At the G₀W₀@HSE06 with spin-orbit coupling level, chalcopyrite CdGeAs2 [I-42d, tetragonal] (start: HSE06) shows a classification margin from one-shot GW of 0.56 eV and a signed inversion gap at the G0W0 level (negative when bands are inverted) of 0.56 eV.
According to G₀W₀@HSE06 with spin-orbit coupling, Ba2Pb [Fm-3m, cubic] (start: HSE06) has a classification margin from one-shot GW of 0.42 eV and a signed inversion gap at the G0W0 level (negative when bands are inverted) of 0.42 eV.
According to G₀W₀@HSE06 with spin-orbit coupling, TaO2 [C2/m, monoclinic] (start: HSE06) has a classification margin from one-shot GW of 1.32 eV and a signed inversion gap at the G0W0 level (negative when bands are inverted) of 1.32 eV.